First-principles data

Zr2CuSb3 (P-4m2) was studied in DFT-PBEsol, where its formation energy equals -0.52 eV per atom.

Sc6FeAs2 (P-62m, hexagonal) was studied in r2SCAN+rVV10, where its formation energy equals -0.75 eV per atom.